{"compound": "γ-phosphorus(V) nitride", "space_group": "Imm2", "system": "positive charge carriers (holes)", "method": "HSE06 + spin-orbit coupling", "thermoelectric power at 600 K and a carrier density of 1e+18 cm⁻³ [μV K⁻¹]": 725, "thermoelectric power at 600 K and a carrier density of 1e+19 cm⁻³ [μV K⁻¹]": 526, "thermoelectric power at 600 K and a carrier density of 1e+20 cm⁻³ [μV K⁻¹]": 329, "thermoelectric power at 600 K and a carrier density of 1e+21 cm⁻³ [μV K⁻¹]": 140}
{"compound": "Al2Se5", "space_group": "C2/m", "system": "electrons in the conduction band", "method": "r²SCAN + spin-orbit coupling", "thermoelectric power at 600 K and a carrier density of 1e+18 cm⁻³ [μV K⁻¹]": -583, "thermoelectric power at 600 K and a carrier density of 1e+19 cm⁻³ [μV K⁻¹]": -386, "thermoelectric power at 600 K and a carrier density of 1e+20 cm⁻³ [μV K⁻¹]": -200, "thermoelectric power at 600 K and a carrier density of 1e+21 cm⁻³ [μV K⁻¹]": -35}
{"compound": "Nd4Cu2O7", "space_group": "C2/m", "system": "electrons in the conduction band", "method": "r²SCAN + spin-orbit coupling", "thermoelectric power at 600 K and a carrier density of 1e+18 cm⁻³ [μV K⁻¹]": -493, "thermoelectric power at 600 K and a carrier density of 1e+19 cm⁻³ [μV K⁻¹]": -298, "thermoelectric power at 600 K and a carrier density of 1e+20 cm⁻³ [μV K⁻¹]": -125, "thermoelectric power at 600 K and a carrier density of 1e+21 cm⁻³ [μV K⁻¹]": -67}
{"compound": "AgAlSnTe4", "space_group": "I-4", "system": "holes", "method": "r²SCAN + spin-orbit coupling", "remark": "The undoped crystal's own electrons and holes change the coefficient by 10 μV/K or more up to 10¹⁹ per cm³ at 900 K, and the second set's often at heavier doping and lower temperature too. Those values hang on the gap, and on giving electrons and holes the same relaxation time. r2SCAN usually makes a gap too narrow. HSE06 gives these bands a gap of 0.96 eV", "thermoelectric power at 600 K and a carrier density of 1e+18 cm⁻³ [μV K⁻¹]": 493, "thermoelectric power at 600 K and a carrier density of 1e+19 cm⁻³ [μV K⁻¹]": 316, "thermoelectric power at 600 K and a carrier density of 1e+20 cm⁻³ [μV K⁻¹]": 181, "thermoelectric power at 600 K and a carrier density of 1e+21 cm⁻³ [μV K⁻¹]": 93}
{"compound": "Cu3SbSe4", "space_group": "I-42m", "system": "holes", "method": "r²SCAN + spin-orbit coupling", "remark": "The undoped crystal's own electrons and holes change the coefficient by 10 μV/K or more up to 10²¹ per cm³ at 300 K, up to 10²¹ at 600 K and up to 10²¹ at 900 K, and the second set's often at heavier doping and lower temperature too. Those values hang on the overlap, and on giving electrons and holes the same relaxation time. r2SCAN can close a real gap. HSE06 gives these bands no gap", "thermoelectric power at 600 K and a carrier density of 1e+18 cm⁻³ [μV K⁻¹]": 36, "thermoelectric power at 600 K and a carrier density of 1e+19 cm⁻³ [μV K⁻¹]": 36, "thermoelectric power at 600 K and a carrier density of 1e+20 cm⁻³ [μV K⁻¹]": 37, "thermoelectric power at 600 K and a carrier density of 1e+21 cm⁻³ [μV K⁻¹]": 44}
{"compound": "AgInHfS4", "space_group": "Imma", "system": "electrons", "method": "HSE06 + spin-orbit coupling", "thermoelectric power at 600 K and a carrier density of 1e+18 cm⁻³ [μV K⁻¹]": -462, "thermoelectric power at 600 K and a carrier density of 1e+19 cm⁻³ [μV K⁻¹]": -269, "thermoelectric power at 600 K and a carrier density of 1e+20 cm⁻³ [μV K⁻¹]": -111, "thermoelectric power at 600 K and a carrier density of 1e+21 cm⁻³ [μV K⁻¹]": -68}
{"compound": "BaYAgS3", "space_group": "Cmcm", "system": "electrons in the conduction band", "method": "HSE06 + spin-orbit coupling", "thermoelectric power at 600 K and a carrier density of 1e+18 cm⁻³ [μV K⁻¹]": -543, "thermoelectric power at 600 K and a carrier density of 1e+19 cm⁻³ [μV K⁻¹]": -347, "thermoelectric power at 600 K and a carrier density of 1e+20 cm⁻³ [μV K⁻¹]": -164, "thermoelectric power at 600 K and a carrier density of 1e+21 cm⁻³ [μV K⁻¹]": -48}
{"compound": "wurtzite-kesterite CZSiS", "system": "electrons in the conduction band", "method": "HSE06 + spin-orbit coupling", "thermoelectric power at 600 K and a carrier density of 1e+18 cm⁻³ [μV K⁻¹]": -467, "thermoelectric power at 600 K and a carrier density of 1e+19 cm⁻³ [μV K⁻¹]": -285, "thermoelectric power at 600 K and a carrier density of 1e+20 cm⁻³ [μV K⁻¹]": -175, "thermoelectric power at 600 K and a carrier density of 1e+21 cm⁻³ [μV K⁻¹]": -83}
{"compound": "CuGaSeS", "space_group": "I212121", "system": "electrons", "method": "r²SCAN + spin-orbit coupling", "thermoelectric power at 600 K and a carrier density of 1e+18 cm⁻³ [μV K⁻¹]": -330, "thermoelectric power at 600 K and a carrier density of 1e+19 cm⁻³ [μV K⁻¹]": -153, "thermoelectric power at 600 K and a carrier density of 1e+20 cm⁻³ [μV K⁻¹]": -51}
{"compound": "PdAs2", "space_group": "Pa-3", "system": "electrons", "method": "HSE06 + spin-orbit coupling", "thermoelectric power at 600 K and a carrier density of 1e+18 cm⁻³ [μV K⁻¹]": 25, "thermoelectric power at 600 K and a carrier density of 1e+19 cm⁻³ [μV K⁻¹]": 24, "thermoelectric power at 600 K and a carrier density of 1e+20 cm⁻³ [μV K⁻¹]": 17, "thermoelectric power at 600 K and a carrier density of 1e+21 cm⁻³ [μV K⁻¹]": -44}
{"compound": "PtSnS4", "space_group": "C2/m", "system": "positive charge carriers (holes)", "method": "HSE06 + spin-orbit coupling", "thermoelectric power at 600 K and a carrier density of 1e+18 cm⁻³ [μV K⁻¹]": 619, "thermoelectric power at 600 K and a carrier density of 1e+19 cm⁻³ [μV K⁻¹]": 421, "thermoelectric power at 600 K and a carrier density of 1e+20 cm⁻³ [μV K⁻¹]": 230, "thermoelectric power at 600 K and a carrier density of 1e+21 cm⁻³ [μV K⁻¹]": 77}
{"compound": "TaSeO5", "space_group": "P1", "system": "positive charge carriers (holes)", "method": "HSE06 + spin-orbit coupling", "remark": "The holes are so heavy that they may hop rather than move in bands, which the calculation assumes", "thermoelectric power at 600 K and a carrier density of 1e+18 cm⁻³ [μV K⁻¹]": 778, "thermoelectric power at 600 K and a carrier density of 1e+19 cm⁻³ [μV K⁻¹]": 580, "thermoelectric power at 600 K and a carrier density of 1e+20 cm⁻³ [μV K⁻¹]": 381, "thermoelectric power at 600 K and a carrier density of 1e+21 cm⁻³ [μV K⁻¹]": 180}